Compound & Space group & Case & Method & Remark & Result \\
\hline
CaRh3Sn2 & P6mm & neutral Sn-on-Rh antisite, 36-atom cell, from the pure elements & optB88-vdW & doubtful: it includes the strain energy of another functional's geometry & ΔEf 1.4 eV \\
ZrWCoSi2(100) surface & No. 119 & 7.5 Å film & BLYP & - & magnetic moment per atom 0.0 μB/atom \\
Sr5V4O15 & No. 164 & - & r2SCANh & - & calculated electronic band gap 2.5 eV \\
YNi2Sb2(100) surface & No. 129 & 4.4 Å film & r2SCAN+rVV10 & - & work function Φ 4.4 eV \\
Mn3B2O6 & Pnnm & F substituting for O (site 2 of 2), 1 in 24 & r2SCAN & not the ground state & ΔE_sub 1.9 eV \\
SiGe(010) surface & No. 8 & 5.9 Å film, hydrogen-capped & WC & - & ionization potential (IP) 4.6 eV \\
BaCa2Mg & P4/mmm & - & PBEsol & - & lowest optical phonon frequency at Γ (imaginary shown as negative) 55.94 cm^-1 \\
K2NaCdF6 & No. 87 & mercury substitutional on cadmium (HgCd), 1 in 4 & HSE12s & - & electronic DOS in a window of about ±0.4 eV centered on the Fermi energy 0.507 states/eV per atom \\
Mg4In3Ga(110) surface & No. 123 & 9.1 Å film & PBEsol & - & work function Φ 4.0 eV \\
Ba2Ag(010) surface & No. 62 & 9.5 Å film & PBEsol & - & work function Φ 2.5 eV \\
HfWSi & No. 62 & potassium substitutional on hafnium (KHf), 1 in 8 & HISS & - & electronic DOS in a window of about ±0.4 eV centered on the Fermi energy 0.216 states/eV per atom \\
InAl4P3Sb2 & No. 160 & - & PBEsol & - & bulk modulus K 66 GPa \\